Calculated properties

crystal; theory; distance to the nearest Cu atom at the step's foot [Å]; net Bader charge at the bottom of the step [e]; Hirshfeld spin moment, absolute value, at the step's foot [μB]
single Ni adatom at a square-microfacet (A-type) step on the Cu(111) surface; r²SCAN+rVV10; 2.35; 0.03; 0.82